Simulation summary

methyl-terminated amorphous SiO2 with residual OH (2.8 Si-CH3 and 1.4 OH per nm²), a model of SiOCH, reaction O-H* + Ru(chd)(CO)3 → O-Ru(CO)3(chd·H)* (Ru(chd)(CO)3 = tricarbonyl(1,3-cyclohexadiene)ruthenium), surface cell area 1.45 nm², p = 10 Pa | transition-state theory on r²SCAN+rVV10 (remark: this method missed its lab check on sticking probabilities; one patch of a glass that a learned potential made; the product can fall back, so it assumes a further step that takes 1 s; the slab may have a lower form) | log10 of the site-normalised net rate (s⁻¹) at 150 °C, parallel reactions not considered -11.4 | log10 of the site-normalised net rate (s⁻¹) at 250 °C, parallel reactions not considered -12.2 | log10 of the site-normalised net rate (s⁻¹) at 350 °C, parallel reactions not considered -12.7 | log10 of the site-normalised net rate (s⁻¹) at 450 °C, parallel reactions not considered -13.1
In-Ga-Zn oxide (amorphous, 2:1:2 metal atomic ratio), O atom (bonded to 1 In and 3 Zn; 3.96 Å from the defect) at interstitial H (charge -1; as a hydroxyl; nearest metals Zn at 2.5 Å, In at 2.7 Å, Ga at 2.7 Å, Ga at 2.9 Å and Ga at 3.0 Å) | DFT (r2SCAN) (remark: not checked against measurements; a learned potential made the glass; it may ionize in a larger cell; metals trap two of the electrons, and in HSE06 such forms are almost never as stable as charge +1; includes a lasting rearrangement of the glass; without the cell's charged background, about 0.2 eV higher per unit of positive charge; with the core hole its sign may differ) | initial-state O 1s core-level shift (CLS) from the mean O binding energy in the defect-free film -0.57 eV | initial-state ΔBE(O 1s) vs. the same atom without the defect -0.29 eV
the gas-phase reaction Zr(NMe2)3(Me-amd) → Zr(NMe2)2(Me-amd) + NMe2, Me-amd: N,N'-dimethylacetamidinato | r²SCAN-D4//PBE0-D3(BJ) (remark: not checked against measurements) | reaction enthalpy for bond cleavage at 298 K 327.2 kJ mol⁻¹
8-formula-unit anatase TiO2 cell containing 2 substitutional In_Ti and 2 interstitial H_i, energetically preferred among sampled configurations, mechanically free, P1 structure, axes a ≤ b of the anatase parent cell | DFT (LDA) (remark: the same calculation in PBEsol on the r2SCAN+rVV10 structure missed its lab check) | a-axis high-frequency permittivity ε_∞ 5.69 | high-frequency dielectric constant along b 5.98 | clamped-ion dielectric constant in the c direction 5.30
(2×1)-reconstructed Si(100) surface with each dimer capped by one NH2 and one H and all NH2 on the same side of the row, band of the bend of NH bonded to two Si (the higher in wavenumber of 2 such; one mode per cell) at the reacting site after the step N-H* + SiMe3(NMe2) → N-SiMe3* + HNMe2, 1.2 nm² supercell | DFT-PBEsol (remark: not checked against measurements; the product may have lower forms) | per-cell infrared absorption intensity for light polarized normal to the surface 60 km/mol
gas-phase dissociation SiMe2(NCO) → SiMe(NCO) + CH3 | r²SCAN-D4//ωB97X-D3(BJ) (remark: not checked against measurements) | bond cleavage energy at 0 K 2.52 eV
Mo(321) with an adlayer of Cl atoms, 1.11 nm² surface supercell | optB88-vdW//rev-vdW-DF2 | average formation energy per adsorbate at a coverage of 12.6 nm⁻², relative to gas-phase Cl2 -2.33 eV | average formation energy per adsorbate at a coverage of 13.5 nm⁻², relative to gas-phase Cl2 -2.19 eV
interstitial F at the coincidence interface of Si-terminated CoSi2(111) with bcc Ta(110), interfacial solute density of one atom per 1.22 nm², 5:8 surface cells in coincidence at 24.7°, tantalum layer strained by 0.5% and -1.5% | RPBE (remark: not checked against measurements; an idealized interface, with no sites tried inside the Ta) | E_seg at the most stable site, relative to a bulk CoSi2 interstitial site (negative = bound) -1.92 eV
a-Si3N4 slab terminated by NH2 (4.3 nm⁻²) and NH (4.3 nm⁻²), reaction Hhfac → C5HO2F6* + H* (Hhfac = hexafluoroacetylacetone (enol)), surface cell area 1.16 nm², p = 10 Pa | transition-state theory on HSE06-D3(BJ)//r²SCAN+rVV10 (remark: r2SCAN+rVV10 missed its lab check on sticking probabilities; its edge-sharing tetrahedra may be unusually reactive; no saddle was found; one patch of a glass that a learned potential made; the product can fall back, so it assumes a further step that takes 1 s; the slab has a lower form) | log10 of the site-normalised net rate (s⁻¹) at 150 °C, parallel reactions not considered 0.9 | log10 of the site-normalised net rate (s⁻¹) at 250 °C, parallel reactions not considered -1.9 | log10 of the site-normalised net rate (s⁻¹) at 350 °C, parallel reactions not considered -3.8 | log10 of the site-normalised net rate (s⁻¹) at 450 °C, parallel reactions not considered -5.1
2H-S2W (P6_3/mmc, #194), complex of C substituting for S and the W vacancy, 2H polytype, at the measured lattice, charge -2, atom: W with 1 C at 2.25 Å and 5 S at 2.37 to 2.49 Å, 2.2 Å from the defect | HSE06 ΔSCF on r²SCAN geometries (remark: such values missed their lab check, which had only other elements) | W 4f XPS chemical shift relative to the defect-free host -0.89 eV
the aqueous cleavage of the Si-O bond of Si(OSiH3)2(CH3)-OSiH3 (a cluster model of a low-k organosilicate) by water (helped by NH4⁺), 3 further explicit waters, etchant at 1 mol/L, associative path | LC-ωPBE-D3(BJ)/SMD//B3LYP-D4 (remark: this method missed its lab check; the change with temperature is unreliable) | log10 of the Eyring rate constant per bond (s⁻¹) at 80 °C and 1 M etchant -6.3
clean TiN(100), Ru atom (bonded to 4 O, and to N of the surface) of intact adsorbed RuO4, surface concentration Γ = 0.86 nm⁻² | r²SCAN+rVV10 (remark: partly dissociated, with a bond stretched by over 18%) | Ru-O bond distance 2.05 Å | distance from adsorbate Ru to the bonded surface N atom 1.98 Å | height along the surface normal, measured from the adsorbate-free slab's topmost heavy atom 1.9 Å